First-principles data

NiAgCu4 in Pm, no. 6; PBE; volume: 12.7 Å³/atom